Simulation summary

Crystal & Space group & System & Method & Calculated band gap [eV] \\
\hline
Al1 In1 Zr2(110) & Pmmm, No. 47 & 10.0 Å film & HSE06 & 0.00 \\
Ag1 La1 Sr1 Te3 & P2$_1$/m, No. 11 & - & HSE06 & 1.49 \\